Simulation summary

* Pt<sub>5</sub>AgZn<sub>6</sub> in Cmmm: r2SCAN worst-axis ρ<sub>0λ</sub> 15.6 ×10⁻¹⁶ Ω m²